Computed values

A pair made of substitutional zinc on the aluminum site and a vacancy on the aluminum sublattice in alpha-alumina (space group R-3c) (charge -1, spin 3/2, about C1 symmetry, nucleus: O with 3 Al at 1.87 to 1.93 Å, 3.26 Å from the atom with the most spin) was studied in r2SCAN on HSE06 geometries (remark: the ground state is unsure; in a test radical the isotropic part was over 25% off the all-electron value), where its a_iso(¹⁷O) equals -29.9 MHz and its uniaxial hyperfine constant b of the oxygen-17 nucleus (A∥ = a + 2b) equals -36.6 MHz. Within HSE, a pair made of substitutional silicon on the hafnium site and an interstitial lithium atom in baddeleyite-type hafnium oxide (charge 0, spin 1/2, about C1 symmetry, nucleus: O with 1 Li at 2.04 Å and 3 Hf at 2.10 to 2.15 Å, 2.87 Å from the atom with the most spin) (remark: this charge is never the stable one) is found to have an a_iso(¹⁷O) of -33.7 MHz, a uniaxial hyperfine constant b of the oxygen-17 nucleus (A∥ = a + 2b) of -5.06 MHz, a quadrupolar coupling constant χ of oxygen-17 of 1.38 MHz, a η_EFG of 0.70, an integrated spin magnetization in the atom's Voronoi volume of 0.042 electrons and a spin-up minus spin-down s occupation in the atom's PAW sphere of 0.004 electrons. Within PBEsol on HSE06 geometries, Ca on Zr's site next to Si on Zr's site in monoclinic ZrO2 (space group P21/c) (charge -1, spin 1/2, about C1 symmetry, nucleus: O with 1 O at 2.13 Å and 3 Zr at 2.18 to 2.26 Å, with the most spin) (remark: this charge is never the stable one) is found to have an a_iso(¹⁷O) of -49.0 MHz, a uniaxial hyperfine constant b of the oxygen-17 nucleus (A∥ = a + 2b) of -85.2 MHz, a quadrupolar coupling constant χ of oxygen-17 of -8.49 MHz and an integrated spin magnetization in the atom's Voronoi volume of 0.555 electrons.